Simulation summary

| compound | symmetry | functional | magnetization μ_0M (r2SCAN) [T] |
|---|---|---|---|
| RbOsO3 | P6_3/mmc, hexagonal | r²SCAN | 0.00 |
| FeIr3 | Pm-3m, cubic | r²SCAN | 0.00 |
| CrWF6 | I4/m, tetragonal | r²SCAN | 0.00 |
| iron triantimonide skutterudite | - | r²SCAN | 0.00 |